Simulation summary

Q: What does r2SCAN+rVV10 give for a V_O–N complex near the a-Al2O3/1L-WSe2 interface (1.7 Å deep in a-Al2O3, measured from interface 1) (remark: one site in one model; one charge is only metastable; the same calculation in HSE06 missed its lab check)?
A: The thermodynamic charge transition level ε(+1/0) relative to the valence band maximum of monolayer WSe2 is -0.72 eV and the thermodynamic charge transition level ε(0/-1) relative to the valence band maximum of monolayer WSe2 is -0.38 eV.